With ωB97M-V/SMD//B3LYP-D4, we obtain for the second transition state in the aqueous cleavage of the Ge-S bond of Ge(OH)3-SGeH3 (a cluster model of sulfur-passivated germanium) by HF (3 further explicit waters, etchant at 1 mol/L, associative path; at this point: H transfer) a WBI of the Ge–S bond to the leaving group of 0.57, a q_IAO(central Ge) of 1.64 e and a q_IAO(leaving S) of -0.28 e.